Cr2Os3Ir3 intermetallic (space group Pm) / DFT (r2SCAN) / states at Fermi level with spin-orbit coupling: 0.59 per eV per atom / cohesive energy with spin-orbit coupling: 6.30 eV/atom